Calculated properties

rev-vdW-DF2 predicts that orthorhombic SnGeSeTe (space group Pmc21, no. 26) has a calculated E_g^dir of 0.653 eV.

HSE03 gives tetragonal chromium niobate (CrNbO4) (space group I41md, no. 109) a largest local magnetic moment (spin contribution) of 2.868 Bohr magnetons.